Ta5NbRu6 (C2/m) / r2SCAN meta-GGA / N(E) within ~0.4 eV of EF 0.635 states/eV per atom
InCu2Ba (No. 166), neutral Ba vacancy, 32-site supercell / r2SCAN meta-GGA / N(E) within ~0.4 eV of EF 0.521 states/eV per atom